First-principles data

Formula  System  Theory  Remark  Result
gaseous IrMeF3  name: trifluoro(methyl)iridium  G0W0@ωB97X-D3(BJ)//ωB97X-D3(BJ)  not checked against measurements; a ground state's spin is unsure  binding energy of occupied level 25 (counted from the highest, with levels of like energy grouped) 35.0 eV; binding energy of occupied level 26 (counted from the highest, with levels of like energy grouped) 35.9 eV; binding energy of occupied level 27 (counted from the highest, with levels of like energy grouped) 36.8 eV
gaseous CoH(iPr-amd)  name: (N,N'-diisopropylacetamidinato)hydridocobalt  G0W0@ωB97X-D3(BJ)//ωB97X-D3(BJ)  not checked against measurements  binding energy of occupied level 25 (counted from the highest, with levels of like energy grouped) 13.7 eV; binding energy of occupied level 26 (counted from the highest, with levels of like energy grouped) 13.8 eV; binding energy of occupied level 27 (counted from the highest, with levels of like energy grouped) 14.0 eV; binding energy of occupied level 28 (counted from the highest, with levels of like energy grouped) 14.3 eV; binding energy of occupied level 29 (counted from the highest, with levels of like energy grouped) 14.4 eV; binding energy of occupied level 30 (counted from the highest, with levels of like energy grouped) 14.7 eV
gaseous CuCp(py)  name: (cyclopentadienyl)(pyridine)copper  G0W0@ωB97X-D3(BJ)//ωB97X-D3(BJ)  not checked against measurements  binding energy of occupied level 25 (counted from the highest, with levels of like energy grouped) 30.0 eV
gaseous Pt(OH)(Me-amd)  name: (N,N'-dimethylacetamidinato)(hydroxo)platinum  G0W0@ωB97X-D3(BJ)//ωB97X-D3(BJ)  not checked against measurements  binding energy of occupied level 25 (counted from the highest, with levels of like energy grouped) 30.0 eV
gaseous Pd(NH2)(hfac)  name: amido(hexafluoroacetylacetonato)palladium  G0W0@ωB97X-D3(BJ)//ωB97X-D3(BJ)  not checked against measurements  binding energy of occupied level 25 (counted from the highest, with levels of like energy grouped) 23.9 eV; binding energy of occupied level 26 (counted from the highest, with levels of like energy grouped) 24.8 eV; binding energy of occupied level 27 (counted from the highest, with levels of like energy grouped) 25.8 eV; binding energy of occupied level 28 (counted from the highest, with levels of like energy grouped) 26.3 eV; binding energy of occupied level 29 (counted from the highest, with levels of like energy grouped) 33.0 eV; binding energy of occupied level 30 (counted from the highest, with levels of like energy grouped) 38.4 eV
gaseous PtMe2(cod)  name: (1,5-cyclooctadiene)dimethylplatinum  G0W0@ωB97X-D3(BJ)//ωB97X-D3(BJ)  not checked against measurements  binding energy of occupied level 25 (counted from the highest, with levels of like energy grouped) 24.8 eV; binding energy of occupied level 26 (counted from the highest, with levels of like energy grouped) 26.4 eV
gaseous Ni(EtCp)(OH)  name: (ethylcyclopentadienyl)(hydroxo)nickel  G0W0@ωB97X-D3(BJ)//ωB97X-D3(BJ)  not checked against measurements  binding energy of occupied level 25 (counted from the highest, with levels of like energy grouped) 14.6 eV; binding energy of occupied level 26 (counted from the highest, with levels of like energy grouped) 14.8 eV; binding energy of occupied level 27 (counted from the highest, with levels of like energy grouped) 15.6 eV; binding energy of occupied level 28 (counted from the highest, with levels of like energy grouped) 15.6 eV; binding energy of occupied level 29 (counted from the highest, with levels of like energy grouped) 15.8 eV; binding energy of occupied level 30 (counted from the highest, with levels of like energy grouped) 17.0 eV
gaseous Co(CO)(NO)(NMe3)  name: carbonyl(nitrosyl)(trimethylamine)cobalt  G0W0@ωB97X-D3(BJ)//ωB97X-D3(BJ)  not checked against measurements; spin-contaminated  binding energy of occupied level 25 (counted from the highest, with levels of like energy grouped) 17.0 eV; binding energy of occupied level 26 (counted from the highest, with levels of like energy grouped) 17.4 eV; binding energy of occupied level 27 (counted from the highest, with levels of like energy grouped) 18.4 eV; binding energy of occupied level 28 (counted from the highest, with levels of like energy grouped) 19.5 eV; binding energy of occupied level 29 (counted from the highest, with levels of like energy grouped) 20.9 eV; binding energy of occupied level 30 (counted from the highest, with levels of like energy grouped) 21.4 eV